First-principles data

We ran r2SCAN+rVV10 on Rb2LiPuCl6 (Fm-3m) and found that its net magnetic moment μ is 0.0 Bohr magnetons per atom.

When the gadolinium iridium germanide GdIrGe2 (Immm, orthorhombic) is calculated with r²SCAN, the net magnetic moment μ is 0.0 Bohr magnetons per atom.

We ran r²SCAN on the nickel platinum germanide Ni7Pt4Ge (Cm, monoclinic) and found that its net magnetic moment μ is 0.5 Bohr magnetons per atom.

When intermetallic Ni2Pd4Pt3 (C2/m, monoclinic) is calculated with r²SCAN, the net magnetic moment μ is 0.5 Bohr magnetons per atom.